Calculated properties

Al$_{2}$Cu, film, in (010) orientation,, ~8 Å slab cut parallel to {110} of the cubic parent structure, with Ru occupying the outermost Cu sites by HISS+SOC (remark: doubtful) → D(E) averaged from about 0.2 eV below to about 0.2 eV above E$_{F}$ 0.258 states/eV per atom
ordered Ta$_{0.5}$Nb$_{2.5}$W [I4/mmm], (100)-oriented surface, 9.1 Å thick film by r²SCAN → workfunction 4.59 eV
YZnSn$_{2}$, film, in (100) orientation,, approx. thickness 9 Å, Si instead of the outermost Sn by HSE06 → workfunction 3.86 eV
CoNi4Cu3 [P2/m], neutral Ni vacancy (next to 8 Cu and 4 Ni), 32-atom cell by r²SCAN → D(E) averaged from about 0.4 eV below to about 0.4 eV above E$_{F}$ 0.939 states/eV per atom, spin polarisation near the Fermi level -60.76 %, net spin magnetic moment per cell 15.56 μ_B, largest atomic spin magnetic moment 2.050 μ_B
BaWN$_{3}$ [C2/m] by r²SCAN → a-axis lattice constant 13.84 Å, cell length b 3.896 Å, c lattice constant 6.498 Å
Ag$_{2}$CrO$_{2}$, film, in (10$\bar{1}$0) orientation,, approx. thickness 10 Å, Au instead of the outermost Ag by HSE06 (remark: doubtful) → workfunction 5.11 eV
Ag$_{5}$Cu$_{3}$ [Pmm2], substitutional manganese impurity at the copper site (site 2 of 2), 1-in-12 replacement by PET-OMat-S (machine-learned potential) → energy of substitution 0.31 eV
AgP$_{3}$O$_{8}$ [C2/m], substitutional cadmium impurity at the silver site, 1-in-4 replacement by GGA-PBEsol → energy of substitution 0.29 eV
Zr3Ni4Si4 [Immm], neutral Si interstitial, 33-atom cell, from the pure elements by r²SCAN → formation energy 2.42 eV
Ca$_{3}$Au$_{4}$Zn$_{7}$ [P$\bar{1}$], neutral zinc-on-gold antisite defect (5-fold site), 28-atom supercell by r2SCAN+SOC → D(E) averaged from about 0.4 eV below to about 0.4 eV above E$_{F}$ 0.387 states/eV per atom
NaAlP$_{2}$Se$_{6}$, substitutional arsenic impurity at the phosphorus site in a sheet, dopant: As, 12.5% by HSE06 → ionization potential (IP) 6.77 eV
YRhBi2 [P4/nmm], (100) surface, 9.0 Å film by r²SCAN → mean nearest-neighbor separation 2.838 Å, slab thickness between the outermost nuclei 8.151 Å, closest atom–atom distance 2.709 Å
La$_{2}$Rh$_{4}$AlGe$_{3}$ [P$\bar{4}$m2], neutral missing germanium atom (4-fold site), 30-atom supercell by rev-vdW-DF2 → D(E) averaged from about 0.4 eV below to about 0.4 eV above E$_{F}$ 0.524 states/eV per atom
MoNi$_{3}$ [Pm$\bar{3}$n] by HSE06 → calculated highest occupied to lowest unoccupied eigenvalue gap 0.056 eV
In$_{5}$Bi [R32], neutral missing indium atom (next to 3 Bi and 9 In), supercell of 24 atoms, under indium-rich conditions by HSE06 (remark: doubtful: it includes the strain energy of another functional's geometry) → formation energy 0.21 eV
Cs$_{2}$CaCl$_{2}$I$_{2}$ [I4/mmm], (100)-oriented surface, 5.4 Å thick film by PET-OMat-S (machine-learned potential) → surface energy 0.14 J/m2